First-principles data

CaB2SiO6 (No. 148) / PET-MAD-S 1.6 (machine-learned potential) / shear modulus (Hill average): 82.50 GPa / Young's modulus (Hill average): 208.8 GPa / elastic constant C11: 382.6 GPa / elastic constant C12: 92.41 GPa / elastic constant C13: 78.76 GPa / elastic constant C33: 170.3 GPa
PbZn4S3Se2 (C2/m) / PET-MAD-S 1.6 (machine-learned potential) / shear modulus (Hill average): 25.69 GPa / Young's modulus (Hill average): 67.05 GPa / Poisson's ratio (Hill average): 0.305 / longitudinal speed of sound in a polycrystal: 3.889 km/s / transverse speed of sound in a polycrystal: 2.061 km/s / elastic Debye temperature: 253.3 K
ZrTiAs2 (P-3m1) / PET-OMat-S (machine-learned potential) / shear modulus (Hill average): 42.78 GPa / Young's modulus (Hill average): 113.5 GPa / elastic constant C11: 160.9 GPa / elastic constant C12: 66.97 GPa / elastic constant C13: 90.73 GPa / elastic constant C33: 166.8 GPa
Zr4CO3 (No. 221) / MACE-MPA-0 (machine-learned potential) / shear modulus (Hill average): 82.21 GPa / Young's modulus (Hill average): 222.2 GPa / highest zone-centre vibration of the computed cell: 381.5 cm⁻¹ / Poisson's ratio (Hill average): 0.351 / longitudinal speed of sound in a polycrystal: 7.128 km/s / transverse speed of sound in a polycrystal: 3.413 km/s
CaAl2C2 (No. 164) / PET-OMAD-S (machine-learned potential) / shear modulus (Hill average): 105.9 GPa / Young's modulus (Hill average): 247.5 GPa / elastic constant C11: 283.0 GPa / elastic constant C12: 65.60 GPa / elastic constant C13: 48.40 GPa / elastic constant C33: 236.9 GPa
Ag2CuSn (No. 44) / PET-OMat-S (machine-learned potential) / shear modulus (Hill average): 15.29 GPa / Young's modulus (Hill average): 43.18 GPa / Poisson's ratio (Hill average): 0.412 / longitudinal speed of sound in a polycrystal: 3.323 km/s / transverse speed of sound in a polycrystal: 1.288 km/s / elastic Debye temperature: 166.1 K
Ru4Ni3PdP4 (P-43m) / HSE / shear modulus (Hill average): 102.3 GPa / Young's modulus (Hill average): 269.8 GPa / highest zone-centre vibration of the computed cell: 465.4 cm⁻¹ / energy of mixing from RuPdP and RuNiP in the F-43m structure: 16.09 meV/atom / Poisson's ratio (Hill average): 0.319 / longitudinal speed of sound in a polycrystal: 6.659 km/s
BiCuO2 (No. 194) / LDA / shear modulus (Hill average): 18.23 GPa / Young's modulus (Hill average): 51.98 GPa / elastic constant C11: 144.2 GPa / elastic constant C12: 78.49 GPa / elastic constant C13: 106.8 GPa
Ga3In2P4Sb (No. 44) / PET-MAD-S 1.6 (machine-learned potential) / shear modulus (Hill average): 35.41 GPa / Young's modulus (Hill average): 90.15 GPa / Poisson's ratio (Hill average): 0.273 / Vickers hardness (empirical estimate): 5.346 GPa / longitudinal speed of sound in a polycrystal: 4.885 km/s / transverse speed of sound in a polycrystal: 2.729 km/s
Ba2Sr2SbBr5 (No. 71) / PET-OMat-S+D3(BJ) (machine-learned potential) / shear modulus (Hill average): 10.91 GPa / Young's modulus (Hill average): 28.33 GPa / highest zone-centre vibration of the computed cell: 142.6 cm⁻¹ / Poisson's ratio (Hill average): 0.299 / longitudinal speed of sound in a polycrystal: 2.995 km/s / transverse speed of sound in a polycrystal: 1.605 km/s
LaCu2Ga (No. 166) / MACE-MPA-0 (machine-learned potential) / shear modulus (Hill average): 29.28 GPa / Young's modulus (Hill average): 76.30 GPa / elastic constant C11: 129.1 GPa / elastic constant C12: 51.41 GPa / elastic constant C13: 39.77 GPa / elastic constant C33: 80.37 GPa
PbZrP2O8 (No. 164) / LDA / shear modulus (Hill average): 39.20 GPa / Young's modulus (Hill average): 102.7 GPa / elastic constant C11: 174.8 GPa / elastic constant C12: 97.01 GPa / elastic constant C13: 47.54 GPa
Fr2Li3I5 (No. 12) / PET-MAD-S 1.6+D3(BJ) (machine-learned potential) / shear modulus (Hill average): 7.31 GPa / Young's modulus (Hill average): 18.55 GPa / Poisson's ratio (Hill average): 0.269 / longitudinal speed of sound in a polycrystal: 2.220 km/s / transverse speed of sound in a polycrystal: 1.248 km/s / elastic Debye temperature: 121.9 K
Cd4MgSe2Te3 (No. 44) / PET-OMat-S (machine-learned potential) / shear modulus (Hill average): 14.07 GPa / Young's modulus (Hill average): 37.61 GPa / Poisson's ratio (Hill average): 0.336 / longitudinal speed of sound in a polycrystal: 3.357 km/s / transverse speed of sound in a polycrystal: 1.667 km/s / elastic Debye temperature: 173.2 K
Cr3N2 (No. 166) / PET-OMat-S (machine-learned potential) / shear modulus (Hill average): 18.96 GPa / Young's modulus (Hill average): 54.42 GPa / elastic constant C11: 191.0 GPa / elastic constant C12: 109.2 GPa / elastic constant C13: 112.5 GPa / elastic constant C33: 200.5 GPa
InGa4As5 (No. 82) / GFN1-xTB (tight binding) / shear modulus (Hill average): 26.97 GPa / Young's modulus (Hill average): 70.35 GPa / elastic constant C11: 90.44 GPa / elastic constant C12: 41.63 GPa / elastic constant C13: 47.24 GPa / elastic constant C33: 85.99 GPa